We ran Boltzmann transport at a constant relaxation time (r2SCAN's bands fitted to HSE06's, with spin-orbit coupling) on CdMg₅S₆ in #12 and found that its hole transport effective mass at 600 K and a carrier density of 10²¹ cm⁻³ is 1.12 mₑ, its Seebeck coefficient at 600 K and a hole concentration of 10²¹ cm⁻³ in the constant relaxation time approximation is 143.7 uV/K, its n-type power factor anisotropy at 600 K (best-axis peak over worst-axis value at the same doping) is 1.2, its p-type power factor anisotropy at 600 K (best-axis peak over worst-axis value at the same doping) is 1.3, its Nv*K* at 600 K for an electron density of 10²¹ cm⁻³ is 1.9 and its Nv*K* (p = 10²¹ cm⁻³, T = 600 K) is 4.1.